Calculated properties

Compound; Symmetry; System; Theory; Remark; Result
monoclinic zirconia; P21/c; Nb dopant on a Zr site neighboring a Sr dopant on a Zr site (NbZr–SrZr), charge -2, spin 1/2, about C1 symmetry, nucleus: O with 3 Zr at 2.07 to 2.34 Å and 1 Nb at 2.29 Å, 2.29 Å from the atom with the most spin; PBEsol on HSE06 geometries; the sign means little, as η is near 1; ¹⁷O quadrupolar coupling constant CQ -1.22 MHz
amorphous ternary oxide containing indium and zinc in a mole ratio of 1 to 2; -; O atom (bonded to 2 In and 2 Zn at 1.97 to 2.20 Å), quenched, defect-free, sample ID 3; LAK on r2SCAN geometries; "such values missed their lab check; a learned potential made the glass"; ¹⁷O NMR quadrupolar coupling parameter C_Q 1.65 MHz
SnF4(001) surface; -; reaction Sn* + 4 F* + 4 Ga(NMe2)3(g) → Sn vacancy + Sn(NMe2)4(g) + 4 GaF(NMe2)2(g) at a top Sn atom (originally bonded to 6 F), cell area 1.65 nm²; RPBE//r2SCAN+rVV10; r2SCAN+rVV10 missed its lab check on which materials etch; overall reaction energy per removed atom 0.77 eV
Ta2C; P-3m1; Cl trapped at a vacancy of C, Cl next to 6 Ta; RPBE on rescaled r2SCAN geometries; "not checked against measurements; the lowest interstitial has a host atom off its site, which may take a high barrier to reach; in the undisturbed crystal it would dissolve less, bind to vacancies more strongly and perhaps move faster"; "interstitial Cl–vacancy binding energy without zero-point correction (positive = attractive) 3.29 eV; energy released when the vacancy captures an interstitial Cl atom (positive if exothermic, with r²SCAN zero-point correction) 3.29 eV"
baddeleyite-type hafnium oxide; -; In dopant on a Hf site neighboring a Nb dopant on a Hf site (InHf–NbHf), lowest formation energy configuration for each q; HSEsol; not checked against measurements; "lowest principal elastic dipole moment at charge 0 (positive sign: defect expands the lattice) -3.3 eV; middle principal value of the elastic dipole tensor Pij at q = 0 (positive = expands the crystal) -1.3 eV; maximum eigenvalue of the elastic dipole tensor Pij for q = 0 (positive = expansive) 0.8 eV"
h-BN; P63/mmc; C on B's site next to Si on B's site, at the measured lattice, charge +1, spin 1/2, about C1 symmetry, nucleus: Si with 3 N at 1.68 to 1.74 Å, part of the defect and with the most spin; HSE06 hybrid DFT; -; "net unpaired spin inside the atomic Voronoi polyhedron 0.572 electrons; spin-up minus spin-down s occupation in the atom's PAW sphere 0.100 electrons; Np↑ − Np↓ in the atom's PAW sphere 0.178 electrons; atomic d spin population ρd (PAW sphere) 0.011 electrons"
amorphous In-Ga-Zn oxide (In:Ga:Zn = 3:2:1); -; "In atom (bonded to 6 O; 2.56 Å from the defect) at interstitial H (charge +1; as a hydroxyl; nearest metals Ga at 2.5 Å, In at 2.6 Å, Ga at 2.6 Å, In at 2.7 Å and In at 2.8 Å)"; HSE06 on r2SCAN geometries; "such values missed their lab check, which had only other elements; a learned potential made the glass"; QCC C_Q for In-115 -115 MHz
a-InGaZnO (In:Ga:Zn = 2:1:2); -; "O atom (bonded to 2 In, 1 Ga and 1 Zn; 2.82 Å from the defect) at an O vacancy (charge 0; the missing O was bonded to 1 Ga and 3 Zn; nearest metals Zn at 1.2 Å, Ga at 1.9 Å, Zn at 2.3 Å, Zn at 2.6 Å and Zn at 3.6 Å)"; LAK on r2SCAN geometries; "such values missed their lab check; a learned potential made the glass; the sign means little, as η is near 1"; ¹⁷O NMR quadrupolar coupling parameter C_Q 1.77 MHz
Ru2Al3; I4/mmm; interstitial Ar, under 1 bar of Ar, if no compound forms; r2SCAN meta-GGA; "not checked against measurements; the small cell strains the interstitial, raising its energy"; "log10 of the argon solubility (atoms per host atom) at 100 °C -157.8; log10 of the argon solubility (atoms per host atom) at 400 °C -90.8; log10 of the argon solubility (atoms per host atom) at 800 °C -59.6"
amorphous In-Ga-Zn oxide (In:Ga:Zn = 5:1:6); -; "O atom (neighbours Zn at 1.99 Å (which has 4 O), Zn at 2.00 Å (5 O), Zn at 2.02 Å (5 O), In at 2.09 Å (2 O); 3.21 Å from the defect) at an O vacancy holding one H (charge 0; as H on metal; the missing O was bonded to 2 In and 2 Zn; nearest metals In at 1.6 Å, In at 2.1 Å, Zn at 2.3 Å, Zn at 3.1 Å and Zn at 3.5 Å)"; HSE06 on r2SCAN geometries; "not checked against measurements; a learned potential made the glass; it may ionize in a larger cell; this form is never the stable one in HSE06"; "isotropic component of the ¹⁷O hyperfine tensor -51.9 MHz; smallest-magnitude principal value of the ¹⁷O hyperfine tensor -39.5 MHz; principal ¹⁷O HFCC (middle in magnitude) -39.8 MHz; principal ¹⁷O hyperfine coupling constant of largest magnitude -76.3 MHz"
amorphous Si2N2O with NH2, OH and NH surface densities of 1.7, 3.4 and 3.4 nm⁻², respectively; -; etch step (*NH)2(*O)SiF + HF(g) + HF(g) → (*NH)(*O)SiF2 + *NH2 + HF(g) (HF breaking the Si-N back bond, with a second HF as the proton's relay), at the Si initially coordinated to one F (1.59 Å), one O (1.64 Å) and two N (1.69, 1.71 Å), cleavage of its 1.71 Å bond, 1.18 nm² surface cell; r2SCAN+rVV10; "this method missed its lab check on barriers; a higher saddle may lie on the way; its edge-sharing tetrahedra may be unusually reactive; one patch of a glass that a learned potential made; one site of one small amorphous model; the saddle covers only a later part of the step; the saddle covers only part of the step; the surface is metastable, as it has a lower form"; "barrier height relative to the separated reactants -0.92 eV; reverse barrier from the adsorbed products 0.83 eV"
Nb-for-Ta substitution in amorphous TaC; -; arithmetic mean over sites; RPBE on r2SCAN geometries; "not checked against measurements; a learned potential made the glass"; substitutional energy with respect to bulk niobium and bulk tantalum -0.06 eV
the reaction WBr5(g) + 5/2 HCHO(g) → W(s) + 5/2 CO(g) + 5 HBr(g); -; -; r2SCAN+rVV10//rev-vdW-DF2; this method missed its lab check, putting depositions too far uphill; "ΔE_rxn (electronic) 2.14 eV; ΔrG at 200 °C, pi = 1 bar for every gas -0.89 eV; ΔrG at 300 °C, pi = 1 bar for every gas -1.42 eV; ΔrG at 400 °C, pi = 1 bar for every gas -1.94 eV"
hydrogen-passivated Si(110) surface with one H per outermost Si atom; -; "F atom (bonded to Si of the surface; accepting an H bond from N) of reacted NF3 (split into F2HN (with H from the slab, with no bond to the surface) and F (on Si)), adsorbate coverage of 0.80 per nm²"; r2SCAN ΔSCF on r2SCAN+rVV10 geometries; other products may be lower; EB(F 1s) (adsorbate-free surface E_vac = 0, calibrated to one experimental line) 690.44 eV
CH3CH2CH2CH3* on Al-terminated Ni2Al3(10-11); -; -; optB88-vdW//rev-vdW-DF2; the same calculation in rev-vdW-DF2 missed its lab check on binding energies; "adsorption free energy in the harmonic approximation at 200 °C and 10 Pa 0.61 eV; adsorption free energy in the harmonic approximation at 300 °C and 10 Pa 0.83 eV; adsorption free energy in the harmonic approximation at 400 °C and 10 Pa 1.04 eV"
CuAu-I Ga0.5Al0.5As; -; Pd dopant on a Ga site (PdGa), alloy with ordered site occupancies; DD-RSH-CAM; less sure for a partly filled d or f shell; "(0/+) defect level above the top of the valence band 0.30 eV; (0/+) defect level below the bottom of the conduction band 1.72 eV; (-/0) defect level above the top of the valence band 0.69 eV; (-/0) defect level below the bottom of the conduction band 1.32 eV; (2-/-) defect level above the top of the valence band 1.42 eV; (2-/-) defect level below the bottom of the conduction band 0.59 eV"
intermediate in the aqueous oxidation of the Si-H bond of Si(SiH3)F2-H (a cluster model of silicon) by H2O2 with HCl; -; "3 further explicit waters, etchant at 1 mol/L, its parts already together, multistep oxidation; at this point: adduct"; ωB97M-V/SMD//B3LYP-D4; -; "WBI of the Si–H bond to the leaving group 0.84; IAO net charge q(Si) of the central atom 1.30 e; charge of the departing H atom in the intrinsic atomic orbital basis -0.21 e; Wiberg bond order of the new Si–O bond 0.44"
reactant complex of the gas-phase ligand exchange Sc(N(CH3)2)3 + SiH2Cl2 → Sc(N(CH3)2)2Cl + SiH2ClN(CH3)2; -; spin singlet; ωB97X-D3(BJ); -; "Si–N distance (bond formed in the reaction) 1.84 Å; MBO of the Si–N bond that forms in the reaction 0.81"
GaN; P63mc; Mg on Ga's site at the threading edge (a-type) dislocation, Burgers vector 1/3⟨11-20⟩, line along [0001], glide plane (1-100), core structure: 8 ring, one defect per 10.4 Å of line; r2SCAN meta-GGA; -; "dNN(Mg) at the dislocation core, q = -1 2.10 Å; q_Löwdin(Mg) at the dislocation core, defect charge q = -1 1.61 e; distance r from the core center, most stable site, charge state -1 2.4 Å; excess Voronoi cell volume in the defect-free core at its preferred segregation site (charge state -1) 15.6 %"
SiO2(101) (α-cristobalite, 4.9 single silanols/nm²); -; "reaction O-AlBr2* + NH3 → O-AlBr(NH2)* + HBr (co-reactant's ligand exchange; following O-H* + AlBr3 → O-AlBr2* + HBr; the grafted Al is bonded to one O and one OH of the surface), simulation cell of area 1.63 nm²"; RPBE//r2SCAN+rVV10; "not checked against measurements; includes a rearrangement of the surface"; reactant adsorption energy (negative if bound) -1.05 eV
nickel disilicide; Fm-3m; Cr dopant on a Si site (CrSi), element-rich limits at μi = μi(pure element) or where a vacancy formation energy reaches zero, other compounds neglected; RPBE on r2SCAN geometries; not checked against measurements; "Cr impurity formation energy in the Ni-rich limit, referenced to bulk Cr -0.11 eV; Cr impurity formation energy in the Si-rich limit, referenced to bulk Cr 0.36 eV"
Zr at the coherent Cu(111)/bilayer h-BN interface; -; 0.66 nm² of interface per solute atom, surface cell ratio 1:1, relative rotation 0°, residual BN strain 0.7% / 0.7%; rev-vdW-DF2; "not checked against measurements; an idealized interface, with no sites tried inside the BN"; minimum segregation energy over all sites, relative to a substitutional site in bulk Cu (negative if bound) -0.36 eV
gaseous SbH2(NHtBu); -; name: (tert-butylamido)dihydridoantimony; binary-encounter-Bethe (BEB) theory on G0W0 levels//ωB97X-D3(BJ); this method missed its lab check; total electron ionization (EI) cross-section maximum 20.0 Å²
gallium phosphide; F-43m; Mg on Ga's site at the Ga core of the Lomer edge dislocation, Burgers vector 1/2⟨110⟩, line along ⟨110⟩, glide plane (001), core structure: 5/7 ring, one defect per 15.4 Å of line; HSE06 on r2SCAN geometries; "not checked against measurements; includes the potential of a charged line, which depends on the cell; the crystal between the cell's cores is strongly sheared"; charge transition level ε(+1/-1) at the dislocation core, relative to the bulk VBM 0.72 eV
H3PO4 attack on an YCl2(H2O)-OY(OH)2(H2O) cluster representing Y2O3 with Y–O bond rupture in aqueous medium; -; 1 M etchant, 3 more waters treated explicitly, bond from the metal to the incoming group forms first; PBE0-D3(BJ)/SMD//B3LYP-D4; "this method missed its lab check; includes the metal's uptake of water; the metal may hold too few waters; forms with a further bridge, which can be much lower, were left out"; "Gibbs free energy of the third intermediate (bond intact, new non-water ligand on the metal) relative to the separated reactants at 25 °C -134.1 kJ/mol; TS4 Gibbs energy ΔG referenced to the separate reactants at 25 °C (Y–O bond rupture) -124.0 kJ/mol"
hydroxylated bixbyite In2O3(111) substrate with 3.4 × 10¹⁴ bridging OH groups/cm²; -; "surface In atom (bonded to 5 O, and to N of the adsorbate; 1.7 Å below the adsorbate-free surface's top heavy atom; one of 3 alike) beside the adsorbed product of the step OH* + N2H4 → NHNH2* + H2O, adsorbate coverage of 0.56 per nm²"; HSE06 ΔSCF on r2SCAN+rVV10 geometries; the product may have lower forms; In 3d5/2 CLS relative to the substrate component 0.33 eV
initially adsorbate-free Mo(100) slab with N added at an areal density of 7.6 nm⁻²; -; recoil ejection of Mo from the surface, kick along the outward normal to Mo, 9 Mo-Mo and 4 Mo-N bonds to the surface, 0.35 Å below the highest atom, 0.79 nm² cell at 0 K; r2SCAN+rVV10 on r2SCAN geometries; the same calculation in r2SCAN missed its lab check on differences between elements' cohesive energies; rigid dissociation energy for loss of neutral Mo (no atoms relaxed) 7.93 eV
clean Ru(0001); -; ordered monolayer of the alkyne C12H5F17 (R-C≡CH → RCC* + ½ H2, R = 1H,1H,2H,2H-perfluorodecyl), grafting density 2.27 molecules/nm², 1 per simulation cell; BEEF-vdW on rev-vdW-DF2 geometries; "this kind of calculation missed its lab check; such changes were mostly too negative"; work function shift relative to the uncoated surface 0.36 eV
Al(C2H5)2F* splitting into Al(C2H5)F* and C2H5* on the (110) facet of D0₂₃-ZrAl3, Al-terminated; -; -; RPBE//rev-vdW-DF2; this method puts whole depositions too far uphill; reaction energy at infinite separation of the adsorbed species -0.19 eV
reaction Rh(cod)(Cp)* → Rh(cyclo[CH2CH2CHCHCH2CHCHCH])(Cp)* + H* on Rh(211) precovered with 7.9 NH per nm²; -; 1.78 nm² cell, cod: 1,5-cyclooctadiene; RPBE//rev-vdW-DF2; any barrier to entering the layer is left out; ETS relative to the gas-phase reactant 2.08 eV
initially bare cubic TaN(100), then modified (added Cl: 1.3 per nm²); -; recoil ejection of Cl from the surface, T = 0 K, cell area A = 0.77 nm², E_recoil = 4.672 eV, outward and ⊥ surface, outermost Cl bound to 1 surface Ta, single trajectory; r2SCAN molecular dynamics; the fragment may still share charge with the slab where its flight was stopped; "E_kin,⊥ of the Cl atom at 10.37 fs 3.98 eV; E_kin,⊥ of the Cl atom at 22.63 fs 3.01 eV; E_kin,⊥ of the Cl atom at 36.84 fs 2.24 eV; E_kin,⊥ of the Cl atom at 50.3 fs 1.83 eV; E_kin,⊥ of the Cl atom at 67.14 fs 1.53 eV"
bare MgO(100) surface; -; ordered monolayer of the sulfonic acid C6H6O3S (R-SO3H → RSO3* + H*, R = phenyl, H* on a surface anion), grafting density 4.55 molecules/nm², 2 per simulation cell; r2SCAN+rVV10 on rev-vdW-DF2 geometries; not checked against measurements; monolayer formation energy per molecule from the uncoated substrate and the vapor (negative values favorable) -2.40 eV